{"formula": "KNaSbNbO6", "sg": "No. 216", "xc": "r2SCAN", "remark": "doubtful: it includes the strain energy of another functional's geometry", "formation energy [eV per atom]": -2.3}
{"formula": "ordered Cd0.5Mg0.375Zn0.125Se0.375Te0.625", "sg": "No. 6", "xc": "PET-OMat-S (machine-learned potential)", "cell volume per atom [Å3/atom]": 32}
{"formula": "Zn2PI", "sg": "No. 156", "xc": "PET-OMAD-S (machine-learned potential)", "formation energy [eV per atom]": -0.3}
{"formula": "ordered Zr0.5Ti0.5N", "sg": "No. 123", "case": "neutral vacant titanium site, 32-atom supercell", "xc": "PBE", "DOS near EF (about ±0.4 eV) [states/eV per atom]": 0.416}
{"formula": "TiSSe", "sg": "No. 160", "case": "ultrathin sheet, N = 2 layers", "xc": "PBE+D3(BJ)", "cleavage energy [J m-2]": 0.5}
{"formula": "TaW2Si6 (tantalum tungsten silicide)", "sg": "No. 69", "xc": "PET-OMat-S (machine-learned potential)", "Voigt–Reuss–Hill shear modulus [GPa]": 147.8, "Young's modulus (Voigt–Reuss–Hill average) [GPa]": 356.1}
{"formula": "nevskite (bismuth monoselenide)", "case": "neutral selenium-on-bismuth antisite defect (site 3 of 3), 36-atom supercell", "xc": "PBE+D4", "remark": "doubtful", "net spin magnetic moment per cell [Bohr magnetons]": 0.000, "highest spin moment of any atom [Bohr magnetons]": 0.000}
{"formula": "SiC7", "sg": "No. 215", "xc": "PBEsol", "largest normal-mode wavenumber at the simulation cell's Brillouin-zone center [cm^-1]": 1223, "mixing energy relative to Si and C in the Fd-3m structure [meV per atom]": 434.0}
{"formula": "ordered PtS0.5Se1.25Te0.25", "sg": "No. 8", "case": "arsenic substituting for sulfur (site 1 of 2), 16.7% As substitution", "xc": "PBE+D3(BJ)", "DOS near EF (about ±0.4 eV) [states/eV per atom]": 0.263}
{"formula": "β-Si3N4", "sg": "P63/m", "xc": "BLYP", "theoretical largest Eg near the Fermi energy [eV]": 4.463, "theoretical occupied-unoccupied gap [eV]": 4.463, "experimental value": "Si3N4 (amorphous): band gap 5.0 eV (approximate value)"}
{"formula": "TaNbN (tantalum niobium nitride)", "sg": "No. 129", "case": "(100) face, 4.7 Å thick layer", "xc": "LDA", "WF [eV]": 4.1}
{"formula": "bcc tantalum", "xc": "PBEsol", "DOS near EF (about ±0.2 eV) [states/eV per atom]": 1.329, "⟨vF⟩ [10⁵ m/s]": 6.071}